Simulation summary

Sn5Ge7 (C2), neutral antisite germanium on the tin sublattice (site 2 of 3), 24-atom simulation cell by DFT-r2SCAN → mean outward shift of the defect site's first shell of neighbours -0.118 Å, largest shift of a host atom 0.202 Å
In3AlPAs3 (P3m1), neutral antisite aluminum on the phosphorus sublattice, 32-atom simulation cell by DFT-PBEsol → mean outward shift of the defect site's first shell of neighbours 0.108 Å, largest shift of a host atom 0.224 Å
KCd4P3 (R-3m), neutral phosphorus vacancy defect (4-fold site), -3% biaxial strain in the (0001) plane, 32-atom supercell by DFT-PBEsol → mean outward shift of the defect site's first shell of neighbours -0.110 Å, largest shift of a host atom 0.238 Å
Y3ScCu4 (Im-3m), neutral antisite yttrium on the copper sublattice, 32-atom simulation cell by DFT-PBE → mean outward shift of the defect site's first shell of neighbours 0.172 Å, largest shift of a host atom 0.179 Å
NbW3Mo3 (R3m), neutral niobium vacancy defect, 28-atom simulation cell by DFT-PBEsol → mean outward shift of the defect site's first shell of neighbours -0.027 Å, largest shift of a host atom 0.035 Å
Cs2NaCl3 (P-3m1), neutral Na vacancy, 24-atom cell by DFT-PBEsol → mean outward shift of the defect site's first shell of neighbours 0.208 Å, largest shift of a host atom 0.231 Å
wurtzite MgO (P63mc), neutral Mg vacancy, 36-atom cell by DFT-r2SCAN → mean outward shift of the defect site's first shell of neighbours 0.213 Å, largest shift of a host atom 0.255 Å
W3MoSe8 (Pmm2), neutral Se vacancy (site 4 of 4), 24-atom cell by rev-vdW-DF2 → mean outward shift of the defect site's first shell of neighbours -0.081 Å, largest shift of a host atom 0.100 Å